[r2SCAN ΔSCF] amorphous In-Zn oxide (In:Zn = 1:2), O atom (of a hydroxyl; neighbours In at 2.17 Å (which has 6 O), In at 2.18 Å (6 O), Zn at 2.19 Å (4 O); H at 0.970 Å; 0.97 Å from the defect) at an O vacancy holding two H (charge +2; as one H on metal and a hydroxyl; the missing O was bonded to 1 In and 3 Zn; nearest metals Zn at 1.7 Å, In at 1.9 Å, Zn at 2.2 Å, Zn at 2.7 Å and In at 3.3 Å) (remark: a learned potential made the glass; without the cell's charged background, about 0.2 eV higher per unit of positive charge): core-level O 1s binding-energy shift (relative to its element's mean in the defect-free film) = 1.95 eV